amorphous InGaZnO4, O atom (bonded to 3 In and 1 Ga; 2.95 Å from the defect) at an O vacancy (charge +2; the missing O was bonded to 2 In, 1 Ga and 1 Zn; nearest metals Ga at 2.2 Å, Zn at 2.4 Å, In at 2.4 Å, In at 3.0 Å and Zn at 3.4 Å) / DFT (r2SCAN) (remark: such values missed their lab check; a learned potential made the glass) / ¹⁷O quadrupole coupling constant (C_Q) 2.69 MHz / η (EFG) 0.77